Calculated properties

CaFe2Ga (Pmma) | DFT-r2SCAN | mean Bader atomic volume of calcium 14.3 Å3 | mean Bader atomic volume of iron 15.4 Å3 | mean Bader atomic volume of gallium 26.7 Å3
monoclinic K$_2$UTeO$_7$ (P2$_1$/c) | DFT-r2SCAN | mean Bader atomic volume of potassium 19.5 Å3 | mean Bader atomic volume of uranium 14.7 Å3 | mean Bader atomic volume of tellurium 8.6 Å3 | mean Bader atomic volume of oxygen 15.8 Å3
UNpNiOs (F-43m) | DFT-r2SCAN | mean Bader atomic volume of uranium 17.2 Å3 | mean Bader atomic volume of neptunium 17.3 Å3 | mean Bader atomic volume of nickel 11.9 Å3 | mean Bader atomic volume of osmium 18.1 Å3
tetragonal Sr$_2$Rh$_4$GaGe$_3$ (P$\bar{4}$m2) | DFT-r2SCAN | mean Bader atomic volume of strontium 17.3 Å3 | mean Bader atomic volume of rhodium 21.2 Å3 | mean Bader atomic volume of gallium 15.2 Å3 | mean Bader atomic volume of germanium 17.5 Å3
cubic BaMg$_3$Pd (Pm$\bar{3}$m) | DFT-r2SCAN | mean Bader atomic volume of barium 33.3 Å3 | mean Bader atomic volume of magnesium 13.8 Å3 | mean Bader atomic volume of palladium 63.4 Å3
tetragonal Ca$_2$CuAu$_4$Ga$_3$ (P$\bar{4}$m2) | DFT-r2SCAN | mean Bader atomic volume of calcium 14.5 Å3 | mean Bader atomic volume of copper 15.4 Å3 | mean Bader atomic volume of gold 26.6 Å3 | mean Bader atomic volume of gallium 16.4 Å3
tetragonal gallium monoiodide (GaI) (I4/mmm) | r²SCAN+rVV10 | mean Bader atomic volume of gallium 25.3 Å3 | mean Bader atomic volume of iodine 43.5 Å3
monoclinic Ca$_8$Ir$_2$Pt (Cm) | DFT-r2SCAN | mean Bader atomic volume of calcium 18.6 Å3 | mean Bader atomic volume of iridium 57.5 Å3 | mean Bader atomic volume of platinum 52.7 Å3
Mg2MnTaO6 (P1) | r²SCAN+U | mean Bader atomic volume of magnesium 4.7 Å3 | mean Bader atomic volume of manganese 8.1 Å3 | mean Bader atomic volume of tantalum 9.0 Å3 | mean Bader atomic volume of oxygen 13.3 Å3
Zr5Pb3O (P63/mcm) | DFT-r2SCAN | mean Bader atomic volume of zirconium 16.6 Å3 | mean Bader atomic volume of lead 29.8 Å3 | mean Bader atomic volume of oxygen 12.0 Å3
monoclinic Na$_3$AgF$_6$ (P2$_1$/c) | DFT-r2SCAN | mean Bader atomic volume of sodium 8.2 Å3 | mean Bader atomic volume of silver 12.4 Å3 | mean Bader atomic volume of fluorine 15.6 Å3
triclinic TlTcCl$_4$ (P$\bar{1}$) | r²SCAN+rVV10 | mean Bader atomic volume of thallium 29.1 Å3 | mean Bader atomic volume of technetium 14.9 Å3 | mean Bader atomic volume of chlorine 28.2 Å3
monoclinic calcium magnesium tungstate (Ca$_2$MgWO$_6$) (P2$_1$/c) | DFT-r2SCAN | mean Bader atomic volume of calcium 11.4 Å3 | mean Bader atomic volume of magnesium 4.5 Å3 | mean Bader atomic volume of tungsten 8.4 Å3 | mean Bader atomic volume of oxygen 13.3 Å3
monoclinic GeAsP (P2$_1$) | r²SCAN+rVV10 | mean Bader atomic volume of germanium 18.2 Å3 | mean Bader atomic volume of arsenic 24.9 Å3 | mean Bader atomic volume of phosphorus 24.3 Å3
Y5BiTe4 (Immm) | r²SCAN+rVV10 | mean Bader atomic volume of yttrium 17.3 Å3 | mean Bader atomic volume of bismuth 43.2 Å3 | mean Bader atomic volume of tellurium 40.9 Å3
triclinic Sn$_5$O$_2$(PO$_4$)$_2$ (P$\bar{1}$) | DFT-r2SCAN | mean Bader atomic volume of tin 25.8 Å3 | mean Bader atomic volume of phosphorus 2.8 Å3 | mean Bader atomic volume of oxygen 15.7 Å3